Computed values

[PBE+D3(BJ)] HgBe3S4 [P3m1]: directional harmonic mean hole mass ⟨1/mh*⟩⁻¹ = 0.698 mₑ
[revTPSS] Sr2SnTiO6 [No. 123] (remark: doubtful): directional harmonic mean hole mass ⟨1/mh*⟩⁻¹ = 1.112 mₑ
[DFT (PBE)] HgZnS2 [P2]: directional harmonic mean hole mass ⟨1/mh*⟩⁻¹ = 0.734 mₑ
[rev-vdW-DF2] H12CuSiN2O6 [No. 2]: directional harmonic mean hole mass ⟨1/mh*⟩⁻¹ = 2.130 mₑ, largest local spin magnetic moment μ_spin = 0.574 Bohr magnetons
[DFT (PBEsol)] HfSi5N8 [No. 6], +3.6% equibiaxial strain in (001), other strain components zero: directional harmonic mean hole mass ⟨1/mh*⟩⁻¹ = 1.127 mₑ, strain energy per atom = 41.01 meV per atom, mean in-plane stress σ∥ (positive = tensile) = 15.17 GPa
[rev-vdW-DF2] SnZnO2 [No. 36]: directional harmonic mean hole mass ⟨1/mh*⟩⁻¹ = 0.645 mₑ
[r2SCAN meta-GGA] Bi5SbSeTe8, free-standing 2D crystal: directional harmonic mean hole mass ⟨1/mh*⟩⁻¹ = 0.651 mₑ
[rVV10] SnZnS2 [No. 187], lattice parameters set to PbZnS2 values (remark: doubtful): directional harmonic mean hole mass ⟨1/mh*⟩⁻¹ = 0.821 mₑ
[DFT (PBE)] ordered K0.5Li0.5TaO3 [No. 146] (remark: doubtful): directional harmonic mean hole mass ⟨1/mh*⟩⁻¹ = 1.915 mₑ
[PBE+D3(BJ)] BiSbSeTe2 [Cm], +2% biaxial strain in the (001) plane, other dimensions held (remark: doubtful: the gap is so narrow that the bands may be inverted): directional harmonic mean hole mass ⟨1/mh*⟩⁻¹ = 0.141 mₑ
[DFT-LDA] ordered Ge2.5Si0.5N4 [No. 166]: directional harmonic mean hole mass ⟨1/mh*⟩⁻¹ = 0.773 mₑ
[DFT (PBEsol)] HgAl2S4 [No. 82], lattice parameters set to HgGa2S4 values (remark: doubtful): directional harmonic mean hole mass ⟨1/mh*⟩⁻¹ = 1.853 mₑ
[DFT (PBEsol)] ferroelectric lithium niobate [No. 161], uniaxial [11-20] strain of +2%, laterally clamped: directional harmonic mean hole mass ⟨1/mh*⟩⁻¹ = 1.967 mₑ, strain energy per atom = 2.147 meV per atom, σ_uniaxial (tensile > 0) = 3.780 GPa
[DFT-LDA] ScLaInAlO6 [No. 146] (remark: doubtful): directional harmonic mean hole mass ⟨1/mh*⟩⁻¹ = 2.021 mₑ
[LAK] BaSrZr2O6 [P4/mmm], +1.6% uniaxial strain along [100] (remark: doubtful): directional harmonic mean hole mass ⟨1/mh*⟩⁻¹ = 1.262 mₑ
[DFT (PBE)] TiSi2O6 [No. 5], biaxially strained by -1% in the (100) plane: directional harmonic mean hole mass ⟨1/mh*⟩⁻¹ = 2.886 mₑ, strain energy per atom = 0.561 meV per atom, mean in-plane stress σ∥ (positive = tensile) = -0.603 GPa
[GLLB-SC] Mg2TiGeO6 [No. 146]: directional harmonic mean hole mass ⟨1/mh*⟩⁻¹ = 2.026 mₑ
[r2SCAN+D3(BJ)] SnCdO2 [No. 99]: directional harmonic mean hole mass ⟨1/mh*⟩⁻¹ = 0.734 mₑ
[DFT (PBE)] W3MoSe6Te2 [Pm], -0.8% biaxial strain in the (001) plane: directional harmonic mean hole mass ⟨1/mh*⟩⁻¹ = 1.020 mₑ
[DFT-LDA] B5P3As2 [No. 160]: directional harmonic mean hole mass ⟨1/mh*⟩⁻¹ = 0.278 mₑ
[DFT-LDA] Ba3MgNb2O9 [P-3m1], -1.2% uniaxial strain along [0001]: directional harmonic mean hole mass ⟨1/mh*⟩⁻¹ = 1.200 mₑ
[LAK] barium nickel fluoride [No. 36], uniaxial [100] strain of +1.5%, laterally clamped (remark: doubtful): directional harmonic mean hole mass ⟨1/mh*⟩⁻¹ = 8.556 mₑ
[PBE+D3(BJ)] PbHgSe2 [R3m]: directional harmonic mean hole mass ⟨1/mh*⟩⁻¹ = 0.471 mₑ, VRH shear modulus G = 5.43 GPa, modulus of elasticity (Hill average) = 15.18 GPa, c11 = 47.92 GPa, c12 = 27.01 GPa
[DFT (PBE)] high quartz (silica), uniaxial strain ε = +1% along [1-100] (remark: doubtful): directional harmonic mean hole mass ⟨1/mh*⟩⁻¹ = 3.098 mₑ